| Formula | Case | Theory | Remark | Core-electron binding energy shift ΔCEBE of Ga 2p from the Ga mean in the defect-free film [eV] |
|---|---|---|---|---|
| low-density amorphous InGaZnO₄ (5.53 g/cm³) | Ga atom (neighbours O at 1.79, 1.86, 1.91 and 1.92 Å; nearest metal Zn at 2.84 Å), melt-quench model no. 6, without defects | LAK ΔSCF on r2SCAN geometries | not checked against measurements; a learned potential made the glass | 0.27 |